| compound | symmetry | functional | remark | result |
|---|---|---|---|---|
| Cl12 Cs2 Ta1 V1 | P2/m | HSE06 hybrid DFT | - | mean distance from V to its 6 nearest neighbours 2.247 Å; mean distance from Ta to its 6 nearest neighbours 2.352 Å |
| C4 Cr5 O4 V3 | Cm | DFT (PBEsol) | doubtful | mean distance from V to its 6 nearest neighbours 2.071 Å |
| Ti5V3O16 | P1 | r2SCAN meta-GGA | - | mean distance from V to its 6 nearest neighbours 1.940 Å |
| Nb1 O10 V3 | P1 | r2SCAN meta-GGA | - | mean distance from V to its 6 nearest neighbours 1.918 Å |
| O10 Ta1 V3 | P1 | r2SCAN meta-GGA | - | mean distance from V to its 6 nearest neighbours 1.918 Å |
| Mn1 Se8 Sn2 V1 | P-1 | r2SCAN+rVV10 | not the ground state | mean distance from V to its 6 nearest neighbours 2.547 Å |
| Mn2VCr3W2O16 | Imm2 | r2SCAN meta-GGA | not the ground state | mean distance from V to its 6 nearest neighbours 1.907 Å |
| TaVSn2Se8 | P-1 | r2SCAN+D3(BJ) | - | mean distance from V to its 6 nearest neighbours 2.575 Å |